DFT results

formula & symmetry & case & functional & remark & result & lab value \\
\hline
SrTi3N4 & R-3m & - & r2SCAN & - & smallest principal plasma frequency ħω_p 3.79 eV; plasma frequency anisotropy ωp,mid/ωp,max along the principal axes 1; solar absorptance of a flat surface 49 %; luminous transmittance in daylight (200 nm film) 2 %; plasmonic figure of merit −ε′/ε″ at 555 nm 0.00; reflectance R at λ = 555 nm 17 % & - \\
tungsten diarsenide & C2/m & - & r2SCAN+rVV10 & - & K0 165 GPa & - \\
CaGdCoNi3 (01-15) & R3m & - & r2SCAN & - & surface energy γ 1.4 J m-2 & - \\
CoTi4N3 & P63/mmc & wavelength: 555, thickness: 200 & r2SCAN & - & b* 6; chroma in the L*a*b* color space 7; solar absorptance of a flat surface 39 %; luminous transmittance in daylight (200 nm film) 0.00 %; photon-energy span of the hyperbolic band 0.00 eV; absolute reflectance anisotropy between polarizations at 555 nm 8 points & - \\
LuBi3O6 & Pc & - & r2SCAN & - & shear modulus of elasticity 44 GPa; Young's modulus E 112 GPa & - \\
wurtzite GeSi & P63mc & (10-10) surface & r2SCAN & - & VBM depth below vacuum 4.7 eV & - \\
SrCu2O4 & Fmmm & temperature: 300 & r2SCAN+U & - & phonon thermal conductivity in the c direction at room temperature from the BTE with r2SCAN+U force constants 6.11 W m⁻¹ K⁻¹ & - \\
Zr2TiS3Cl3 & Pmmn & - & r2SCAN+rVV10 & - & E_exf per unit area 17.2 meV/Å² & - \\
Tl2HgCdO4 (201) & P4/mmm & - & r2SCAN & perhaps lowered by a distortion & surface energy γ 0.1 J m-2 & - \\
beryllium phosphide & P213 & - & r2SCAN+rVV10 & - & volumetric mass density 2.22 g cm⁻³; cohesive energy (E_coh) 3.91 eV atom⁻¹ & Be3P2 (Mn2O3 type, Ia-3): density 2.234 g/cm³ \\
Li6BeCl8 & P-42m & temperature: 300 & Boltzmann equation in PET-MAD, on a structure that the potential relaxed and DFT didn't & - & relative coherence contribution to the lattice thermal conductivity at room temperature (BTE, machine-learned potential) 10.00 %; proportion of heat-carrying phonon scattering due to 4-phonon interactions at room temperature (Peierls-Boltzmann equation, machine-learning force field) 16.0 %; MLIP-BTE mean free path Λ50 at 50% thermal conductivity accumulation at room temperature 16.3 nm; lattice thermal conductivity along the a axis at room temperature from the Boltzmann transport equation with a machine learning interatomic potential 2.42 W m⁻¹ K⁻¹; lattice thermal conductivity along the b axis at room temperature from the Boltzmann transport equation with a machine-learning potential 2.42 W m⁻¹ K⁻¹; c-axis lattice thermal conductivity at room temperature from the Boltzmann transport equation with a machine-learned potential 2.79 W m⁻¹ K⁻¹ & - \\
BiIrS & P213 & - & r2SCAN+rVV10 & - & volumetric mass density 12.28 g cm⁻³; energy relative to competing phases -41 meV/atom; cohesive energy (E_coh) 4.73 eV atom⁻¹ & density 12.41 g/cm³ (pyrite type, 298 K, ordered, X-ray density) \\